crystal, symmetry, system, method, remark, ionization potential [eV]
BN, P-6m2, "sheet, 4 layers", DFT-LDA, doubtful, 6.22